{"compound": "C8H16Cl2S2Se", "space_group": "C2/c", "method": "r²SCAN+SOC", "hole-band spin splitting [meV]": 0.00, "VB spin-splitting coefficient α [eV Å]": 0.00, "spin-orbit-induced spin splitting in the conduction band [meV]": 0.00, "k-linear conduction-band spin-splitting coefficient [eV Å]": 0.00}